Task: estimate the binary-encounter-Bethe (BEB) theory on G0W0 levels//ωB97X-D3(BJ) result for gaseous [GaH3]2 (name: gallium trihydride dimer) (remark: not checked against measurements).
Answer: electron energy at the peak of the ionization cross section 72 eV